Simulation summary

| formula | symmetry | case | theory | remark | result |
|---|---|---|---|---|---|
| indium sulfide InS | R3m | calculated at 600 K | r2SCAN+rVV10 | - | wavenumber below which modes carry 50% of the heat in a polycrystal with 100 nm grains 58 cm-1; wavenumber below which modes carry 90% of the heat in a polycrystal with 100 nm grains 96 cm-1 |
| AlMoO(PO4)2 | P4/ncc | - | r2SCAN+U | - | NN P–O separation 1.52 Å; NN Mo–O separation 1.67 Å; NN Al–O separation 1.73 Å |
| Ag2Sn3Te4 | C2/m | - | r2SCAN+rVV10 | - | avg. on-site spring constant k of Ag 49 N/m; avg. on-site spring constant k of Sn 39 N/m; avg. on-site spring constant k of Te 67 N/m |
| Sr6CdHf(BO3)6 | R-3 | - | r2SCAN | - | rms displacement of B along c at 298 K 0.081 Å; √⟨u_⊥c²⟩ of B at 298 K 0.082 Å; rms displacement of O along c at 298 K 0.093 Å; √⟨u_⊥c²⟩ of O at 298 K 0.100 Å |
| LiAsF6 | R-3 | p-type carriers | r2SCAN+SOC | The holes are so heavy that they may hop rather than move in bands, which the calculation assumes | S at carrier concentration 1e+18 cm⁻³ and T = 300 K 911 μV/K; S at carrier concentration 1e+19 cm⁻³ and T = 300 K 712 μV/K; S at carrier concentration 1e+20 cm⁻³ and T = 300 K 514 μV/K; S at carrier concentration 1e+21 cm⁻³ and T = 300 K 314 μV/K |
| barium lutetium iron oxide BaLuFe4O7 | P21 | - | r2SCAN+U | without LO-TO splitting | highest Γ-point phonon frequency 640 cm-1 |
| calcium magnesium sulfide CaMg4S5 | C2/m | calculated at 300 K | r2SCAN | - | lattice thermal conductivity κ_L of an individual 100 nm crystallite along the a axis 4.4 W m-1 K-1; lattice thermal conductivity along the b axis within a single 100 nm grain 5.3 W m-1 K-1; phonon thermal conductivity in the c direction inside one 100 nm grain 4.2 W m-1 K-1 |
| potassium dysprosium chloride KDy2Cl7 | P21/c | calculated at 300 K | r2SCAN+rVV10 | - | median mean free path Λ of thermal energy carriers 4.1 nm; median group speed of heat-conducting phonon modes 1.4 km s⁻¹; median phonon lifetime (heat-carrying modes) 2.6 ps |